Computed values

the aqueous cleavage of the Si-O bond of Si(OH)3-OSiH3 (a cluster model of SiO2) by F⁻, no further explicit waters, etchant at 1 mol/L, associative path; r2SCAN-D4/SMD//B3LYP-D4 (remark: this method missed its lab check; with so few waters the separated reactants lie too high, so the etchant seems too reactive); Gibbs free energy of the reactant complex relative to the separated reactants at 25 °C: -52.2 kJ/mol; Gibbs free energy of the first transition state (Si-F bond formation) relative to the separated reactants at 25 °C: -31.8 kJ/mol; ΔG of the adduct intermediate with respect to the separate reactants at 25 °C: -61.2 kJ/mol; ΔG_TS2 relative to the free reactants (Si-O breaking, T = 25 °C): -22.7 kJ/mol; relative free energy of the product complex (PC) at 25 °C, with the sum of the isolated reactants set to zero: -47.8 kJ/mol
spinel CuRh₂S₄, r2SCAN-optimized geometry; PBEsol; ρ₀λ figure of merit in the constant-mean-free-path approximation: 25.7 ×10⁻¹⁶ Ω m²
rutile TiO₂, (101) film clamped to the lattice of SnO2, space group Pc, the ideal rutile cell's axes; PBEsol on r2SCAN+rVV10 geometries (remark: this method missed its lab check); optical dielectric constant along the a axis: 6.49; b-axis optical permittivity: 6.49; ε∞ along c: 8.22
freestanding (010)-oriented Hf₀.₅Zr₀.₅O₂ thin film 4 cation layers thick, cut from the ferroelectric orthorhombic Pca2_1 phase, polar axis c, Hf and Zr in alternate planes, in-plane lattice relaxed, with areas as cut, bare; r2SCAN+rVV10 (remark: not checked against measurements); cation interlayer distance d_1,2, counted from the surface and averaged over the two sides of the slab: 2.247 angstrom; cation interlayer distance d_2,3, counted from the surface and averaged over the two sides of the slab: 2.705 angstrom
fluorine transfer to the surface (MoF₆* → MoF₅* + F*) on tetragonal MoSi₂(112) with Si termination and an initial F adatom density of 9.7 nm⁻², supercell area of 1.24 nm²; harmonic transition-state theory on rev-vdW-DF2 (remark: this method missed its lab check on clean surfaces' barriers; the surface itself rearranges; the layer rearranges into a higher form than its reference, and a lower one may exist; an adsorbed state may be short-lived; it may split as it lands; the barrier may be too high, as the path starts above the reactants' lowest state; may include a further rebuilding of the surface); log10 of the reverse rate constant in s⁻¹ at 300 °C, per site at unit coverages: 12.6
Si dangling bond backed by two C and one N near the nitrided SiO₂/4H-SiC(11-20) interface, 0.6 Å into the 4H-SiC from interface 1, total charge 0, reaction: Si• + HCl → Si-Cl + H; r2SCAN+rVV10 (remark: one path at one site in one model; the start is hardly a minimum; the reactants have a lower arrangement; not checked against measurements); forward activation energy: 0.00 eV
the reaction Al(C2H5)(acac)* → Al(C2H5)* + acac* on Al-terminated RuAl(100), acac: acetylacetonate; RPBE//rev-vdW-DF2 (remark: this method puts whole depositions too far uphill); reaction energy for separately adsorbed reactants and products: 1.66 eV
solid Si3O2Cl8 (SMILES Cl[Si](Cl)(Cl)O[Si](Cl)(Cl)O[Si](Cl)(Cl)Cl), 4 formula units per primitive unit cell of the Pnma molecular crystal; rev-vdW-DF2; dens.: 2.000 g/cc; smallest lattice constant: 6.164 angstrom; second largest of the lattice parameters a, b and c: 10.596 angstrom; largest lattice constant: 20.333 angstrom; lowest zone-centre optical phonon wavenumber: 12 1/cm
amorphous mixed oxide of indium, gallium and zinc in the atomic proportions 2:2:1, Ga atom (bonded to 4 O; 2.67 Å from the defect) at interstitial H (charge -1; as H on metal; nearest metals Zn at 1.6 Å, In at 2.1 Å, Ga at 2.7 Å, In at 2.8 Å and In at 3.3 Å); r²SCAN (remark: not checked against measurements; a learned potential made the glass; usually not the lowest form at this charge; includes a lasting rearrangement of the glass; without the cell's charged background, about 0.2 eV higher per unit of positive charge; with the core hole its sign may differ); Ga 1s XPS binding energy shift (initial-state approximation) referenced to the mean of all Ga sites in the defect-free film: 0.07 eV; initial-state Ga 1s core-level binding energy shift relative to the same atom in the defect-free structure: -0.34 eV
amorphous InGaZnO4, Zn atom (bonded to 4 O; 3.72 Å from the defect) at an O vacancy (charge 0; the missing O was bonded to 1 In, 1 Ga and 1 Zn; nearest metals Ga at 1.7 Å, Zn at 1.8 Å, In at 2.4 Å, Zn at 3.2 Å and In at 3.4 Å); HSE06 on r2SCAN geometries (remark: such values missed their lab check; a learned potential made the glass); electric quadrupole interaction constant C_Q(⁶⁷Zn): 18.0 MHz
SiO₂-covered Si(001) (model #3), Si atom (bonded to 3 O at 1.63 to 1.65 Å and 1 Si at 2.40 Å; 1.5 Å from the defect's centre; 1.3 Å into the amorphous SiO2 from the interface) at an O vacancy (charge 0; 2.7 Å into the amorphous SiO2 from the interface) in a stack; HSE06 (remark: one small model of the interface); IAO partial charge on Si in the ground state: 1.37 e
the gas-phase dissociation PPhCl2 → PCl2 + Ph; ωB97M-V//ωB97X-D3(BJ) (remark: not checked against measurements); BDE at 0 K: 3.45 eV
OSG (SiCOH) with a Si-CH₂-Si to Si-O-Si ratio of 1:3 (Si₃₂C₁₆O₄₈H₃₂ cell), reaction Si-O + NH3 → Si-NH2 + H-O of one molecule with one Si-O bond, a single typical 1.62 Å bond between the attacked Si (bound to 4 O) and the leaving O (bound to 2 Si, bond angle 144°); rev-vdW-DF2 on r2SCAN+rVV10 geometries (remark: not checked against measurements; the glass is a bond-switching model); reactant complex energy with respect to the isolated molecule and the empty glass: -0.05 eV
alpha-Al2O3 [R-3c], vacancy of Al, net spin 1 μB at charge -2 and 0 μB at charge -3; r²SCAN (remark: less sure for a partly filled level; from an extrapolated curve; such barriers missed their lab check, and real ones can be far lower); classical barrier to hole trapping by the defect in charge state -3, from configuration-coordinate curves: 0.26 eV
4H-CSi [P6₃mc], missing carbon atom adjacent to arsenic at the silicon position, lowest-energy configuration for each charge state; HSE06 (remark: its two charges lie on unlike sites or axes; not checked against measurements); transition level ε(+/0) measured from the VBM: 2.16 eV; pressure coefficient of the (+1/0) transition level relative to the valence band maximum: 0 meV/GPa; d[EC − ε(+1/0)]/dP: 2 meV/GPa
gas-phase reaction Y(dmap)3 + H2O → Y(OH)(dmap)2 + Hdmap, dmap: 1-dimethylamino-2-propoxo; PBE0-D3(BJ); magnitude of the imaginary frequency at the transition state: 393 1/cm; dTS(O-H), breaking bond: 1.304 angstrom; dTS(Y-O), breaking bond: 2.385 angstrom; r‡(O···H), forming: 1.124 angstrom; r‡(Y···O), forming: 2.337 angstrom
polar Pca2₁ ZrO₂ containing La on 6.25% of cation sites together with compensating O-site vacancies on 1.56% of O sites, (001) epitaxial film, -2% biaxial strain, alloy modeled by one Zr₃₀La₂O₆₃ SQS; r2SCAN+rVV10 (remark: not checked against measurements); mean static dielectric constant at fixed strain: 26.0; out-of-plane static dielectric constant at fixed strain: 32.2; average high-frequency dielectric constant ε∞: 5.03; εaa(0) at fixed strain, a being the long axis: 21.0; static relative permittivity εr along the b axis at constant strain: 24.8; static relative permittivity εr along the polar c-axis at constant strain: 32.2
cation-deficient wurtzite Al₀.₆₇Sc₀.₃₃N with 6.25% of cation sites vacant to compensate Ge on 18.8% of cation sites, σ = 0, monodomain, single SQS configuration, Al₂₀Sc₁₆Ge₉N₄₈; r2SCAN+rVV10 (remark: not checked against measurements); e33: 2.50 C/m2; e31: -0.51 C/m2; e15: -0.22 C/m2; e31,f: -1.93 C/m2
MoO(NH₂) + O⁺ dissociation channel of isolated MoO₂(NH₂)⁺; ωB97M-V//ωB97X-D3(BJ) (remark: not checked against measurements); dissociation energy (T = 0 K): 11.60 eV
H atom transfer from adsorbed C₂H₂ to the Si-terminated NbSi₂(10-12) surface, leaving CHC*; optB88-vdW//rev-vdW-DF2 (remark: not checked against measurements); reaction energy for separately adsorbed reactants and products: -0.15 eV
Nb–Cs pair (neutral atoms, isolated), lowest-energy electronic solution found, interaction potential in units of the bare nucleus–nucleus Coulomb energy; scalar-relativistic r2SCAN (remark: not checked against measurements); φ(r = 2.4 Å): 8.04e-06; φ(r = 2.6 Å): -5.07e-05; φ(r = 2.8 Å): -8.09e-05
amorphous mixed oxide of indium, gallium and zinc in the atomic proportions 2:1:1, O atom (bonded to 2 In, 1 Ga and 1 Zn; 3.34 Å from the defect) at an O vacancy holding one H (charge +1; as H on metal; the missing O was bonded to 2 Ga and 1 Zn; nearest metals Ga at 1.9 Å, Zn at 1.9 Å, Ga at 2.4 Å, Ga at 2.4 Å and Ga at 3.4 Å); r²SCAN (remark: such values missed their lab check; a learned potential made the glass); ¹⁷O C_Q: 2.52 MHz; quadrupole asymmetry parameter η: 0.69
Al adatom defect on a suspended 1T-SnSe₂ monolayer; r2SCAN+rVV10 (remark: the same atoms are lower as another defect; such values missed their lab check); transition level ε(2+/+) measured from the VBM: -0.61 eV; transition level ε(2+/+) measured down from the CBM: 1.71 eV; ε(+2/+1) vs. vacuum: -6.94 eV
H atom elimination from MoH(CO)₂ upon gas-phase electron capture to leave the Mo(CO)₂⁻ anion; CCSD(T)//ωB97X-D3(BJ) (remark: not checked against measurements; some of this molecule's thresholds have a large triples correction); thermodynamic threshold energy at 0 K: 1.36 eV
H-terminated Si(110) (one H per top Si atom) with 2.4 H per nm² replaced by Cl, removal of one surface atom as SiCl2(g), 1.25 nm² supercell; RPBE//r2SCAN+rVV10 (remark: not checked against measurements; an upper bound); E_rem, lowest value among the sites found, any ligands sourced from the surface: 3.96 eV
gas-phase dissociative ionization e⁻ + ZrCl2(OMe)2 → ZrCl2(OMe) + OCH3⁺ (rearranged) + 2 e⁻; r2SCAN-D4//ωB97X-D3(BJ) (remark: not checked against measurements); thermodynamic threshold energy at 0 K: 12.18 eV
gaseous TiOCl2⁻, doublet, anion of: dichlorooxotitanium; ωB97X-D3(BJ); q_Hirshfeld(Ti): 0.29 e; q_Hirshfeld(O): -0.53 e; Hirshfeld charge on each Cl atom: -0.38 e; Hirshfeld spin density on Ti: 1.00; Hirshfeld spin density on O: -0.03; per-atom Cl Hirshfeld spin population: 0.01
dissociation of gaseous Al(GeH₃)Cl₂⁻ into AlCl₂ and GeH₃⁻; ωB97M-V//ωB97X-D3(BJ) (remark: not checked against measurements); dissociation energy (T = 0 K): 2.52 eV
bare Cu(111), reaction [C5H9O2]* + HfCp(NMe2)3 → NMe2* + [C5H9O2]Hf(C5H5)(NMe2)2* (HfCp(NMe2)3 = (cyclopentadienyl)tris(dimethylamido)hafnium) at a full inhibitor layer of pivalic acid (bound by tBuCOOH → C5H9O2* + ½ H2; 3.4 per nm²), less one molecule per cell,, 1.48 nm² cell, gas at 10 Pa; transition-state theory on rev-vdW-DF2//r2SCAN+rVV10 (remark: not checked against measurements; a lower path may exist; a product has no bond to the surface, and might desorb; with estimated vibrations); log10(r_net / s⁻¹) per site at 150 °C, competing reactions neglected: -12.6; log10(r_net / s⁻¹) per site at 250 °C, competing reactions neglected: -10.7; log10(r_net / s⁻¹) per site at 350 °C, competing reactions neglected: -9.4
amorphous Si3N4 with 4.3 NH2 and 4.3 NH per nm², reaction N-H* + Ru(EtCp)2 → N-Ru(EtCp)* + EtCpH (Ru(EtCp)2 = bis(ethylcyclopentadienyl)ruthenium) at a full inhibitor layer of 1,2,4-triazole (bound by triazole + NH2* → C2H2N3* + NH3; 3.4 per nm²), 1.16 nm² cell, gas at 10 Pa; transition-state theory on optB88-vdW//r2SCAN+rVV10 (remark: not checked against measurements; its edge-sharing tetrahedra may be unusually reactive; one patch of a glass that a learned potential made; the slab has a lower form; with estimated vibrations); log10(r_net / s⁻¹) per site at 150 °C, competing reactions neglected: -25.4; log10(r_net / s⁻¹) per site at 250 °C, competing reactions neglected: -20.8; log10(r_net / s⁻¹) per site at 350 °C, competing reactions neglected: -17.7
gaseous GeFBr⁺, doublet, cation of: bromofluorogermylene; ωB97X-D3(BJ); q_Hirshfeld(Ge): 0.86 e; q_Hirshfeld(F): -0.11 e; q_Hirshfeld(Br): 0.25 e; Hirshfeld spin density on Ge: 0.55; Hirshfeld spin density on F: 0.11; Hirshfeld spin density on Br: 0.34
layered hexagonal (held flat) Al0.67Sc0.33N with P on 8.33% of the anion sites, cell and ions relaxed to zero stress, single Al₃₂Sc₁₆P₄N₄₄ SQS cell; HSE06 on r2SCAN+rVV10 geometries (remark: not checked against measurements); valence band top measured from that of the wurtzite phase, using anion alignment: 1.00 eV; CBM relative to wurtzite CBM (aligned at the anions): -0.06 eV